DFT results

According to rev-vdW-DF2, RuCl2(CO)2* → RuCl2(CO)* + CO* on Al/Ru-terminated RuAl(110) (remark: an earlier saddle may be higher) has a r(Ru···O) of the scissile bond in the transition structure of 2.73 angstrom, an imaginary frequency of the transition state (magnitude, rigid slab) of 87 cm⁻¹, a Bader charge on the adsorbate in the transition state (net) of -2.21 e and a zero-point energy correction to the forward activation energy of -0.01 eV.